DFT results

According to r²SCAN, Fe2CoRh9 (space group #123) has a magnetization M of 0.00 μ_B/atom.
According to r²SCAN+U, NiAuO2 (space group #194) has a magnetization M of 0.28 μ_B/atom.
At the r²SCAN+rVV10 level, Cs2Pu2Cl7 (space group #65) shows a magnetization M of 1.00 μ_B/atom.
According to r²SCAN, Ca2YRuO6 (space group #7) has a magnetization M of 0.00 μ_B/atom.
At the r²SCAN+U level, Sr2NiO4 (space group #227) shows a magnetization M of 0.57 μ_B/atom.
At the r²SCAN+U level, NaUI4Br2 (space group C2) shows a magnetization M of 0.00 μ_B/atom.
At the r²SCAN+rVV10 level, Fr2NiVS4 (space group Fddd) shows a magnetization M of 0.00 μ_B/atom.
According to r²SCAN+rVV10, Ba2CrSe3 (space group #62) has a magnetization M of 0.67 μ_B/atom.
At the r²SCAN+U level, β-CrAsO4 shows a magnetization M of 0.50 μ_B/atom.
At the r²SCAN level, ScNiRh4In2 (space group #123) shows a magnetization M of 0.00 μ_B/atom.
According to r²SCAN, Ca2LaNiPt8 (space group #166) has a magnetization M of 0.00 μ_B/atom.
At the r²SCAN level, Fe4NiPd15 (space group #123) shows a magnetization M of 0.98 μ_B/atom.